AuCuSn₂ intermetallic [R3̄], (112̄0) facet, 3.7 Å thin film by r2SCAN meta-GGA => mean NN distance 2.612 Å, vertical distance between the film's topmost and bottommost nuclei 2.360 Å, shortest interatomic contact 2.563 Å
ordered Hf₀.₈Ti₀.₂N [I4/m], (100) facet, 7.0 Å thin film by r2SCAN meta-GGA => mean NN distance 2.115 Å, vertical distance between the film's topmost and bottommost nuclei 6.365 Å, shortest interatomic contact 2.066 Å
BaCrO₄ (barium chromate(VI)) [I4₁/amd], (100) facet, 3.9 Å thin film by HSE06 hybrid DFT => mean NN distance 1.798 Å, vertical distance between the film's topmost and bottommost nuclei 2.555 Å, shortest interatomic contact 1.613 Å
Au₆Cu₅In intermetallic [P2/m], (001) facet, 6.6 Å thin film by r2SCAN meta-GGA => mean NN distance 2.675 Å, vertical distance between the film's topmost and bottommost nuclei 4.603 Å, shortest interatomic contact 2.646 Å
orthorhombic YFO [Pnma], (001) facet, 10.3 Å thin film by DFT (PBEsol) => mean NN distance 1.964 Å, vertical distance between the film's topmost and bottommost nuclei 9.606 Å, shortest interatomic contact 1.852 Å
TaNb2Co9 [R-3m], (0001) surface, 12.3 Å film by DFT (PBEsol) => mean NN distance 2.468 Å, vertical distance between the film's topmost and bottommost nuclei 10.27 Å, shortest interatomic contact 2.416 Å
RbLi₂F₃ (rubidium lithium fluoride) [I4/mmm], (100) facet, 7.7 Å thin film by HSE06 hybrid DFT => mean NN distance 2.017 Å, vertical distance between the film's topmost and bottommost nuclei 5.988 Å, shortest interatomic contact 1.796 Å
InAl2AsSb2 [Imm2], (010) surface, 19.4 Å film by HSE06 hybrid DFT => mean NN distance 2.559 Å, vertical distance between the film's topmost and bottommost nuclei 17.95 Å, shortest interatomic contact 2.433 Å
TiRu₅Si₄ (titanium ruthenium silicide) [P4/mmm], (101) facet, 11.5 Å thin film by r2SCAN meta-GGA => mean NN distance 2.439 Å, vertical distance between the film's topmost and bottommost nuclei 10.71 Å, shortest interatomic contact 2.352 Å
Fe₄Pt₂Pd₃ intermetallic [C2/m], (100) facet, 8.0 Å thin film by r2SCAN meta-GGA => mean NN distance 2.559 Å, vertical distance between the film's topmost and bottommost nuclei 6.859 Å, shortest interatomic contact 2.518 Å
Pt₂NiAg intermetallic [P4/mmm], (110) facet, 3.9 Å thin film by DFT (PBEsol) => mean NN distance 2.574 Å, vertical distance between the film's topmost and bottommost nuclei 2.056 Å, shortest interatomic contact 2.491 Å
Ti3ZnN [P63/mmc], (10-10) surface, 4.9 Å film by r2SCAN meta-GGA => mean NN distance 2.182 Å, vertical distance between the film's topmost and bottommost nuclei 3.249 Å, shortest interatomic contact 2.031 Å
Zr₂CoGe₂ (zirconium cobalt germanide) [C2/m], (010) facet, 5.9 Å thin film by r2SCAN meta-GGA => mean NN distance 2.486 Å, vertical distance between the film's topmost and bottommost nuclei 4.396 Å, shortest interatomic contact 2.230 Å
ErSeI [Pmmn], two-dimensional crystal, 2 monolayers by rVV10 (remark: not the ground state) => mean NN distance 2.912 Å, thickness d from the bottommost to the topmost atom 15.33 Å, mean spacing of neighbouring layers 8.708 Å
Hf₂Co₂In intermetallic, (100)-oriented slab, thickness ≈ 7 Å, indices referred to the ordered cell, Ni substituted for the outermost Co by DFT (PBEsol) => mean NN distance 2.529 Å, thickness d from the bottommost to the topmost atom 5.498 Å, separation between a replacement atom and the closest atom in the rest of the thin film 2.521 Å
PbBa₄At₄, (001)-oriented slab, thickness ≈ 11 Å, indices referred to the ordered cell, I substituted for the outermost At by DFT (PBEsol) => mean NN distance 3.421 Å, thickness d from the bottommost to the topmost atom 8.468 Å, separation between a replacement atom and the closest atom in the rest of the thin film 3.393 Å
Nb4AuSiC2 [P-6m2], (11-20) surface, 7.9 Å film by r2SCAN meta-GGA => mean NN distance 2.267 Å, vertical distance between the film's topmost and bottommost nuclei 6.588 Å, shortest interatomic contact 2.049 Å
Au₃Bi₅Sb (gold bismuth antimonide) [P31m], (101̄0) facet, 11.7 Å thin film by DFT (PBEsol) => mean NN distance 2.840 Å, vertical distance between the film's topmost and bottommost nuclei 10.11 Å, shortest interatomic contact 2.781 Å
ordered Mg₀.₄Zn₀.₆Se [I4̄m2], (100) facet, 4.1 Å thin film by HSE06 hybrid DFT => mean NN distance 2.408 Å, vertical distance between the film's topmost and bottommost nuclei 2.588 Å, shortest interatomic contact 2.373 Å
TiAuZn₂ intermetallic [F4̄3m], (110) facet, 4.4 Å thin film by r2SCAN meta-GGA => mean NN distance 2.666 Å, vertical distance between the film's topmost and bottommost nuclei 2.947 Å, shortest interatomic contact 2.608 Å
FeNiZn2 [P4/mmm], (110) surface, 7.4 Å film by r2SCAN meta-GGA => mean NN distance 2.460 Å, vertical distance between the film's topmost and bottommost nuclei 5.669 Å, shortest interatomic contact 2.426 Å
Zr₂PdGa intermetallic [P4/mmm], (110) facet, 6.4 Å thin film by r2SCAN meta-GGA => mean NN distance 2.847 Å, vertical distance between the film's topmost and bottommost nuclei 4.395 Å, shortest interatomic contact 2.816 Å
MgSnP (magnesium tin phosphide), (101̄1)-oriented slab, thickness ≈ 8 Å, indices referred to the ordered cell, Pb substituted for the outermost Sn by DFT (PBEsol) => mean NN distance 2.492 Å, thickness d from the bottommost to the topmost atom 6.989 Å, separation between a replacement atom and the closest atom in the rest of the thin film 2.552 Å
Li₄BaBi₂ intermetallic [R3̄m], (101̄0) facet, 5.6 Å thin film by r2SCAN meta-GGA => mean NN distance 2.830 Å, shortest interatomic contact 2.489 Å